Calculated properties

1. CrGaF6 (space group P3, no. 143): vdW-DF2 (remark: doubtful: it includes the strain energy of another functional's geometry) E_f -2.82 eV/atom
2. Ba2InSnAs (space group P21/m, no. 11): MACE-MPA-0 (machine-learned potential) E_f -0.77 eV/atom
3. Zr3Ir2RhAl3 (space group P-62m, no. 189): r²SCAN E_f -0.99 eV/atom
4. BaLa2O2 (space group I4/mmm, no. 139): r²SCAN E_f -2.46 eV/atom
5. GeSb2S4 (space group I-4m2, no. 119): vdW-DF3-opt1 E_f -0.29 eV/atom
6. Cd3PbS3Se (space group P4/mmm, no. 123): LDA E_f -0.52 eV/atom
7. ScCo2C (space group P6222): LDA (remark: doubtful: it includes the strain energy of another functional's geometry) E_f -0.46 eV/atom
8. Pt2Cu3Au3 (space group P2/m, no. 10), 53% unlike-species pairs, P2/m ordering: GGA-PBEsol E_f -0.03 eV/atom
9. K2MgZrSe3S (space group P1, no. 1): PET-OMat-S (machine-learned potential) E_f -1.35 eV/atom
10. TiIr (space group Pmma): vdW-DF3-opt2 (remark: doubtful: it includes the strain energy of another functional's geometry) E_f -0.88 eV/atom
11. ordered Mg0.75Cd0.25O (space group Cmmm, no. 65): LDA (remark: doubtful: it includes the strain energy of another functional's geometry) E_f -2.60 eV/atom
12. Ca8Bi3AsO2 (space group Amm2, no. 38): MACE-MPA-0 (machine-learned potential) E_f -1.59 eV/atom
13. AgCu2GaSe4 (space group I-42m, no. 121): GGA-PBEsol E_f -0.25 eV/atom
14. kesterite Cu2CdSnSe4 (space group I-4, no. 82): r²SCAN E_f -0.45 eV/atom
15. Li2MgSiS4 (space group I-4, no. 82): HSE E_f -1.27 eV/atom
16. Ca3PClBr2 (space group P4/mmm, no. 123): GGA-PBEsol E_f -1.95 eV/atom